Within DFT (PBEsol), BaScGa (P4/nmm) is found to have a lowest optical phonon at the zone centre (negative if imaginary) of 63.30 cm⁻¹.